First-principles data

amorphous Ga-Zn oxide (Ga:Zn = 2:1), O atom (bonded to 1 Ga and 2 Zn; 2.73 Å from the defect) at an O vacancy holding one H (charge -1; as H on metal; the missing O was bonded to 2 Ga and 1 Zn; nearest metals Ga at 1.8 Å, Ga at 1.9 Å, Ga at 3.1 Å, Ga at 3.1 Å and Zn at 3.3 Å) by DFT-r2SCAN (remark: not checked against measurements; a learned potential made the glass; metals trap two of the electrons; without the cell's charged background, about 0.2 eV higher per unit of positive charge; with the core hole its sign may differ) -> O 1s binding energy shift in the initial-state approximation, relative to the O mean in the pristine film -0.76 eV, initial-state chemical shift of the O 1s XPS binding energy from the same atom's defect-free value 0.03 eV
amorphous 2:3:1 indium-gallium-zinc oxide, O atom (bonded to 2 Ga; 3.46 Å from the defect) at interstitial H (charge -1; as a hydroxyl; nearest metals Ga at 2.3 Å, Zn at 2.5 Å, In at 2.6 Å, Ga at 3.1 Å and In at 3.1 Å) by DFT-r2SCAN (remark: not checked against measurements; a learned potential made the glass; metals trap two of the electrons, and in HSE06 such forms are almost never as stable as charge +1; includes a lasting rearrangement of the glass; without the cell's charged background, about 0.2 eV higher per unit of positive charge; with the core hole its sign may differ) -> O 1s binding energy shift in the initial-state approximation, relative to the O mean in the pristine film -0.62 eV, initial-state chemical shift of the O 1s XPS binding energy from the same atom's defect-free value -0.26 eV
In-Zn-O in the amorphous phase (In:Zn at. ratio 1:2), O atom (bonded to 1 In and 3 Zn; 2.42 Å from the defect) at an O vacancy (charge +2; the missing O was bonded to 4 Zn; nearest metals Zn at 2.0 Å, Zn at 2.4 Å, Zn at 2.8 Å, Zn at 2.8 Å and Zn at 3.1 Å) by DFT-r2SCAN (remark: not checked against measurements; a learned potential made the glass; includes a lasting rearrangement of the glass; without the cell's charged background, about 0.2 eV higher per unit of positive charge; with the core hole its sign may differ) -> O 1s binding energy shift in the initial-state approximation, relative to the O mean in the pristine film 0.36 eV, initial-state chemical shift of the O 1s XPS binding energy from the same atom's defect-free value 0.39 eV
amorphous In-Ga-Zn oxide (In:Ga:Zn = 1:4:1), O atom (bonded to 2 In, 1 Ga and 1 Zn; 3.46 Å from the defect) at an O vacancy holding one H (charge +1; as H on metal; the missing O was bonded to 2 Ga and 1 Zn; nearest metals Ga at 1.9 Å, Ga at 1.9 Å, Zn at 2.3 Å, Zn at 3.6 Å and Zn at 3.7 Å) by DFT-r2SCAN (remark: not checked against measurements; a learned potential made the glass; without the cell's charged background, about 0.2 eV higher per unit of positive charge; with the core hole its sign may differ) -> O 1s binding energy shift in the initial-state approximation, relative to the O mean in the pristine film -0.37 eV, initial-state chemical shift of the O 1s XPS binding energy from the same atom's defect-free value 0.13 eV
In-Zn-O in the amorphous phase (In:Zn at. ratio 1:5), O atom (bonded to 2 In and 2 Zn; 2.97 Å from the defect) at an O vacancy holding two H (charge 0; as two H on metals; the missing O was bonded to 4 Zn; nearest metals Zn at 1.7 Å, Zn at 2.0 Å, Zn at 2.1 Å, Zn at 2.6 Å and In at 3.1 Å) by DFT-r2SCAN (remark: not checked against measurements; a learned potential made the glass; with the core hole its sign may differ) -> O 1s binding energy shift in the initial-state approximation, relative to the O mean in the pristine film -0.06 eV, initial-state chemical shift of the O 1s XPS binding energy from the same atom's defect-free value -0.02 eV
In-Ga-O in the amorphous phase (In:Ga at. ratio 1:1), O atom (bonded to 3 In and 1 Ga; 2.65 Å from the defect) at an O vacancy (charge 0; the missing O was bonded to 3 In and 1 Ga; nearest metals In at 1.7 Å, Ga at 1.8 Å, In at 2.2 Å, In at 2.6 Å and Ga at 3.0 Å) by DFT-r2SCAN (remark: not checked against measurements; a learned potential made the glass; with the core hole its sign may differ) -> O 1s binding energy shift in the initial-state approximation, relative to the O mean in the pristine film 0.33 eV, initial-state chemical shift of the O 1s XPS binding energy from the same atom's defect-free value 0.24 eV
Ga-Zn-O in the amorphous phase (Ga:Zn at. ratio 1:1), O vacancy holding two H (charge +2) by DFT-r2SCAN (remark: not checked against measurements; a learned potential made the glass; without the cell's charged background, about 0.2 eV higher per unit of positive charge; with the core hole its sign may differ; some sites include a lasting rearrangement of the glass) -> initial-state O 1s core-level shift (CLS) in binding energy versus the same atoms in the pristine host, averaged first over non-OH O within a 4 Å radius of the defect and then over 8 defect sites 0.19 eV, initial-state O 1s core-level shift (CLS) in binding energy, averaged over non-OH O within a 4 Å radius of the defect versus the same atoms in the pristine host, lowest among 8 defect sites 0.06 eV, initial-state O 1s core-level shift (CLS) in binding energy, averaged over non-OH O within a 4 Å radius of the defect versus the same atoms in the pristine host, highest among 8 defect sites 0.31 eV
amorphous InGaZnO4 (cooled at 270 K/ps), O atom (bonded to 1 In, 1 Ga and 1 Zn; 2.97 Å from the defect) at an O vacancy holding one H (charge -1; as H on metal; the missing O was bonded to 1 In, 1 Ga and 2 Zn; nearest metals Ga at 1.7 Å, Zn at 1.9 Å, In at 2.1 Å, Zn at 2.2 Å and Zn at 3.4 Å) by DFT-r2SCAN (remark: not checked against measurements; a learned potential made the glass; metals trap two of the electrons, and in HSE06 such forms are almost never as stable as charge +1; without the cell's charged background, about 0.2 eV higher per unit of positive charge; with the core hole its sign may differ) -> O 1s binding energy shift in the initial-state approximation, relative to the O mean in the pristine film -0.02 eV, initial-state chemical shift of the O 1s XPS binding energy from the same atom's defect-free value -0.25 eV
In-Ga-O in the amorphous phase (In:Ga at. ratio 1:2), O atom (bonded to 1 In and 3 Ga; 2.86 Å from the defect) at an O vacancy holding two H (charge 0; as two H on metals; the missing O was bonded to 2 In and 1 Ga; nearest metals Ga at 1.9 Å, Ga at 2.7 Å, In at 2.9 Å, Ga at 3.2 Å and In at 3.3 Å) by DFT-r2SCAN (remark: not checked against measurements; a learned potential made the glass; with the core hole its sign may differ) -> O 1s binding energy shift in the initial-state approximation, relative to the O mean in the pristine film -0.09 eV, initial-state chemical shift of the O 1s XPS binding energy from the same atom's defect-free value -0.09 eV
amorphous In-Ga-Zn oxide (In:Ga:Zn = 10:1:1), O atom (bonded to 3 In; 2.44 Å from the defect) at an O vacancy (charge 0; the missing O was bonded to 2 In, 1 Ga and 1 Zn; nearest metals In at 1.4 Å, Ga at 1.7 Å, In at 2.5 Å, Zn at 2.6 Å and In at 3.5 Å) by DFT-r2SCAN (remark: not checked against measurements; a learned potential made the glass; with the core hole its sign may differ) -> O 1s binding energy shift in the initial-state approximation, relative to the O mean in the pristine film -0.42 eV, initial-state chemical shift of the O 1s XPS binding energy from the same atom's defect-free value 0.21 eV
In-Zn-O in the amorphous phase (In:Zn at. ratio 5:1), O atom (bonded to 3 In and 1 Zn; 2.40 Å from the defect) at interstitial H (charge -1; as H on metal; nearest metals In at 1.9 Å, In at 1.9 Å, In at 2.3 Å, In at 3.0 Å and Zn at 3.6 Å) by DFT-r2SCAN (remark: not checked against measurements; a learned potential made the glass; usually not the lowest form at this charge; without the cell's charged background, about 0.2 eV higher per unit of positive charge; with the core hole its sign may differ) -> O 1s binding energy shift in the initial-state approximation, relative to the O mean in the pristine film 0.32 eV, initial-state chemical shift of the O 1s XPS binding energy from the same atom's defect-free value -0.27 eV
In-Zn-O in the amorphous phase (In:Zn at. ratio 2:1), O atom (bonded to 3 In; 3.31 Å from the defect) at interstitial H (charge +1; as a hydroxyl; nearest metals In at 2.6 Å, In at 2.7 Å, In at 2.7 Å, Zn at 2.8 Å and In at 2.9 Å) by DFT-r2SCAN (remark: not checked against measurements; a learned potential made the glass; includes a lasting rearrangement of the glass; without the cell's charged background, about 0.2 eV higher per unit of positive charge; with the core hole its sign may differ) -> O 1s binding energy shift in the initial-state approximation, relative to the O mean in the pristine film 0.03 eV, initial-state chemical shift of the O 1s XPS binding energy from the same atom's defect-free value -0.01 eV
Ga-Zn-O in the amorphous phase (Ga:Zn at. ratio 1:5), O atom (bonded to 4 Zn; 2.10 Å from the defect) at interstitial H (charge -1; as a hydroxyl; nearest metals Zn at 2.4 Å, Zn at 2.5 Å, Zn at 2.6 Å, Zn at 2.6 Å and Zn at 2.8 Å) by DFT-r2SCAN (remark: not checked against measurements; a learned potential made the glass; it may ionize in a larger cell; metals trap two of the electrons, and in HSE06 such forms are almost never as stable as charge +1; includes a lasting rearrangement of the glass; without the cell's charged background, about 0.2 eV higher per unit of positive charge; with the core hole its sign may differ) -> O 1s binding energy shift in the initial-state approximation, relative to the O mean in the pristine film 0.13 eV, initial-state chemical shift of the O 1s XPS binding energy from the same atom's defect-free value 0.17 eV
In-Ga-O in the amorphous phase (In:Ga at. ratio 1:5), O atom (bonded to 1 In and 2 Ga; 3.66 Å from the defect) at an O vacancy holding two H (charge +2; as one H on metal and a hydroxyl; the missing O was bonded to 1 In and 2 Ga; nearest metals Ga at 1.8 Å, Ga at 1.9 Å, In at 2.3 Å, Ga at 3.1 Å and Ga at 3.3 Å) by DFT-r2SCAN (remark: not checked against measurements; a learned potential made the glass; without the cell's charged background, about 0.2 eV higher per unit of positive charge; with the core hole its sign may differ) -> O 1s binding energy shift in the initial-state approximation, relative to the O mean in the pristine film 0.35 eV, initial-state chemical shift of the O 1s XPS binding energy from the same atom's defect-free value -0.02 eV
Ga-Zn-O in the amorphous phase (Ga:Zn at. ratio 1:2), O atom (bonded to 4 Zn; 3.93 Å from the defect) at an O vacancy (charge +2; the missing O was bonded to 1 Ga and 3 Zn; nearest metals Zn at 2.3 Å, Zn at 2.8 Å, Zn at 3.3 Å, Zn at 3.3 Å and Zn at 3.6 Å) by DFT-r2SCAN (remark: not checked against measurements; a learned potential made the glass; includes a lasting rearrangement of the glass; without the cell's charged background, about 0.2 eV higher per unit of positive charge; with the core hole its sign may differ) -> O 1s binding energy shift in the initial-state approximation, relative to the O mean in the pristine film -0.48 eV, initial-state chemical shift of the O 1s XPS binding energy from the same atom's defect-free value -0.01 eV
amorphous 2:1:2 indium-gallium-zinc oxide, O atom (bonded to 1 In, 1 Ga and 1 Zn; 2.96 Å from the defect) at interstitial H (charge +1; as a hydroxyl; nearest metals Ga at 2.4 Å, Zn at 2.4 Å, Ga at 2.9 Å, Zn at 3.0 Å and In at 3.3 Å) by DFT-r2SCAN (remark: not checked against measurements; a learned potential made the glass; without the cell's charged background, about 0.2 eV higher per unit of positive charge; with the core hole its sign may differ) -> O 1s binding energy shift in the initial-state approximation, relative to the O mean in the pristine film 0.12 eV, initial-state chemical shift of the O 1s XPS binding energy from the same atom's defect-free value 0.04 eV
amorphous 3:1:2 indium-gallium-zinc oxide, O atom (bonded to 3 In; 3.27 Å from the defect) at an O vacancy with one H 3.3 Å away (charge -1; as H on metal; the missing O was bonded to 3 In and 1 Zn; the metals nearest to the vacant site are In at 1.7 Å, In at 2.1 Å, In at 2.5 Å, In at 2.7 Å and Zn at 3.7 Å) by DFT-r2SCAN (remark: not checked against measurements; a learned potential made the glass; it may ionize in a larger cell; metals trap two of the electrons, and in HSE06 such forms are almost never as stable as charge +1; without the cell's charged background, about 0.2 eV higher per unit of positive charge; with the core hole its sign may differ) -> O 1s binding energy shift in the initial-state approximation, relative to the O mean in the pristine film -0.76 eV, initial-state chemical shift of the O 1s XPS binding energy from the same atom's defect-free value -0.10 eV
amorphous Ga-Zn oxide (Ga:Zn = 5:1), O atom (bonded to 3 Ga; 3.18 Å from the defect) at interstitial H (charge -1; as a hydroxyl; nearest metals Ga at 2.4 Å, Ga at 2.5 Å, Ga at 2.9 Å, Ga at 3.0 Å and Ga at 3.2 Å) by DFT-r2SCAN (remark: not checked against measurements; a learned potential made the glass; metals trap two of the electrons; includes a lasting rearrangement of the glass; without the cell's charged background, about 0.2 eV higher per unit of positive charge; with the core hole its sign may differ) -> O 1s binding energy shift in the initial-state approximation, relative to the O mean in the pristine film 0.05 eV, initial-state chemical shift of the O 1s XPS binding energy from the same atom's defect-free value -0.10 eV
amorphous 1:1:2 indium-gallium-zinc oxide, O atom (bonded to 2 Ga and 1 Zn; 3.66 Å from the defect) at an O vacancy with one H 3.1 Å away (charge -1; as H on metal; the missing O was bonded to 2 Ga and 1 Zn; the metals nearest to the vacant site are In at 1.8 Å, Zn at 2.1 Å, Ga at 2.7 Å, In at 3.0 Å and Ga at 3.1 Å) by DFT-r2SCAN (remark: not checked against measurements; a learned potential made the glass; it may ionize in a larger cell; metals trap two of the electrons, and in HSE06 such forms are almost never as stable as charge +1; without the cell's charged background, about 0.2 eV higher per unit of positive charge; with the core hole its sign may differ) -> O 1s binding energy shift in the initial-state approximation, relative to the O mean in the pristine film -0.16 eV, initial-state chemical shift of the O 1s XPS binding energy from the same atom's defect-free value -0.67 eV
amorphous 3:2:1 indium-gallium-zinc oxide, O atom (bonded to 2 In and 1 Ga; to 2 In and 2 Ga without the defect; 3.62 Å from the defect) at interstitial H (charge -1; as a hydroxyl; nearest metals Ga at 2.3 Å, Zn at 2.6 Å, In at 2.7 Å, Ga at 2.7 Å and Ga at 3.0 Å) by DFT-r2SCAN (remark: not checked against measurements; a learned potential made the glass; it may ionize in a larger cell; metals trap two of the electrons, and in HSE06 such forms are almost never as stable as charge +1; without the cell's charged background, about 0.2 eV higher per unit of positive charge; with the core hole its sign may differ) -> O 1s binding energy shift in the initial-state approximation, relative to the O mean in the pristine film 0.03 eV, initial-state chemical shift of the O 1s XPS binding energy from the same atom's defect-free value 0.18 eV
amorphous 5:1:3 indium-gallium-zinc oxide, O atom (bonded to 2 Ga and 2 Zn; 2.86 Å from the defect) at an O vacancy holding one H (charge +1; as H on metal; the missing O was bonded to 3 In and 1 Zn; nearest metals Zn at 1.9 Å, In at 2.1 Å, In at 2.2 Å, In at 2.8 Å and Zn at 3.0 Å) by DFT-r2SCAN (remark: not checked against measurements; a learned potential made the glass; without the cell's charged background, about 0.2 eV higher per unit of positive charge; with the core hole its sign may differ) -> O 1s binding energy shift in the initial-state approximation, relative to the O mean in the pristine film 0.41 eV, initial-state chemical shift of the O 1s XPS binding energy from the same atom's defect-free value 0.01 eV
amorphous 5:1:6 indium-gallium-zinc oxide, O atom (bonded to 3 In and 1 Zn; 2.59 Å from the defect) at interstitial H (charge +1; as a hydroxyl; nearest metals Zn at 2.4 Å, Zn at 2.4 Å, In at 2.6 Å, Ga at 2.7 Å and In at 2.9 Å) by DFT-r2SCAN (remark: not checked against measurements; a learned potential made the glass; without the cell's charged background, about 0.2 eV higher per unit of positive charge; with the core hole its sign may differ) -> O 1s binding energy shift in the initial-state approximation, relative to the O mean in the pristine film 0.25 eV, initial-state chemical shift of the O 1s XPS binding energy from the same atom's defect-free value 0.06 eV
amorphous 2:1:3 indium-gallium-zinc oxide, O atom (bonded to 4 Zn; 2.44 Å from the defect) at interstitial H (charge -1; as H on metal; nearest metals Zn at 1.6 Å, Zn at 1.7 Å, Zn at 2.8 Å, Zn at 2.8 Å and Ga at 3.0 Å) by DFT-r2SCAN (remark: not checked against measurements; a learned potential made the glass; usually not the lowest form at this charge; without the cell's charged background, about 0.2 eV higher per unit of positive charge; with the core hole its sign may differ) -> O 1s binding energy shift in the initial-state approximation, relative to the O mean in the pristine film 0.01 eV, initial-state chemical shift of the O 1s XPS binding energy from the same atom's defect-free value -0.34 eV
In-Zn-O in the amorphous phase (In:Zn at. ratio 1:1), O atom (bonded to 3 In and 1 Zn; 2.55 Å from the defect) at an O vacancy (charge 0; the missing O was bonded to 1 In and 2 Zn; nearest metals Zn at 1.7 Å, In at 1.8 Å, Zn at 2.3 Å, Zn at 3.4 Å and Zn at 3.5 Å) by DFT-r2SCAN (remark: not checked against measurements; a learned potential made the glass; the structure isn't a minimum in HSE06; with the core hole its sign may differ) -> O 1s binding energy shift in the initial-state approximation, relative to the O mean in the pristine film 0.02 eV, initial-state chemical shift of the O 1s XPS binding energy from the same atom's defect-free value 0.38 eV